DFT results

Formula; Space group; System; Theory; Remark; Result
Zr2N; #141; -; DFT (PBEsol); -; density of states within about 0.2 eV of the Fermi level 0.409 states/eV per atom
AgGa7; #225; -; DFT (PBEsol); without LO-TO splitting; top optical phonon 163 cm-1
Bi2PbSnO6; #148; -; DFT (PBEsol); -; "density 8.585 g/cm³; mean distance to the nearest neighbour 2.172 Å; lattice constant a 6.245 Å; lattice constant c 14.43 Å; mean distance from the Bi site to its 6 nearest neighbours 2.391 Å"
CaTl2I4; #12; -; MACE-MPA-0 (machine-learned potential); doubtful: it relaxed to a cell whose proportions differ from the given one's by over 8%; lowest optical phonon at the zone centre (negative if imaginary) 16.03 cm⁻¹
Nb3Au2; I4/mmm; +2.4% biaxial strain in the (001) plane, other dimensions held; DFT (PBEsol); -; lowest optical phonon at the zone centre (negative if imaginary) 87.98 cm⁻¹
β-Nb2N; -; -; PET-MAD-S 1.6 (machine-learned potential); -; volume 14 Å³/atom
monoclinic NaN3; -; -; GW (G0W0@PBE); -; calculated band gap 7.4 eV
L10 MnPd; P4/mmm; +1% uniaxial strain along [001]; HSE06 hybrid DFT; -; calculated band gap 0.0 eV
TiTa2C2; #71; on the lattice of HfTa2C2; PBEsol+DMFT; -; "largest lasting moment of a d shell in the paramagnet 0.053 μB; largest instantaneous moment of a d shell 1.564 μB; mass enhancement of the quasiparticles 1.057"
Lu2AlSn3O6; #12; -; DFT (PBEsol); -; energy of formation -2.3 eV/atom
wurtzite MgSe; P63mc; -3% biaxial strain in the (10-10) plane; PET-OMat-S (machine-learned potential); without LO-TO splitting; top optical phonon 292 cm-1
BaZnO2; #63; at 15 GPa; PBE0-1/3; -; calculated smallest direct gap 5.778 eV